First-principles data

rhodium aluminide (RhAl) in #221, Ge solute, rich limits set by the pure elements or spontaneous vacancies, ignoring other compounds | r2SCAN meta-GGA (remark: this method missed its lab check; this route is in doubt) | equilibrium Ea for Rh-vacancy-assisted diffusion from the ground-state site, Rh-rich 9.06 eV | equilibrium activation energy for diffusion by the Al vacancy mechanism, relative to its most stable site (Rh-rich limit) 1.90 eV | equilibrium activation energy for diffusion by the Rh vacancy mechanism, relative to its most stable site (Al-rich limit) 3.72 eV | equilibrium Ea for Al-vacancy-assisted diffusion from the ground-state site, Al-rich 3.69 eV
rhodium silicide (RhSi) in #62, Co solute, rich limits set by the pure elements or spontaneous vacancies, ignoring other compounds | optB86b-vdW on r2SCAN geometries (remark: the same calculation in r2SCAN missed its lab check; this route is in doubt) | equilibrium Ea for Rh-vacancy-assisted diffusion from the ground-state site, Rh-rich 5.52 eV | equilibrium activation energy for diffusion by the Rh vacancy mechanism, relative to its most stable site (Si-rich limit) 3.95 eV